Simulation summary

amorphous SiO₂ with a surface OH density of 4.1 nm⁻², band of the bend of CH bonded to two C and Hf (mixed with the C-C stretch of CH bonded to two C and Hf; antisymmetric deformation of CH3 bonded to N; the highest in wavenumber of 6 such; 3 modes per cell) at the reacting site before the step O-H* + (O)2Hf(C5H5)(NMe2)* → (O)3Hf(C5H5)* + HNMe2 (earlier: HfCp(NMe2)3 binds at O-H and loses NMe2 as HNMe2, then the grafted group loses NMe2 as HNMe2 to another O-H), 1.5 nm² supercell by r²SCAN+rVV10 (remark: such values missed their lab check in r2SCAN+rVV10; one small patch, and a learned potential made the glass) -> harmonic wavenumber of the band's lowest mode 1460 cm-1, harmonic wavenumber of the band's highest mode 1467 cm-1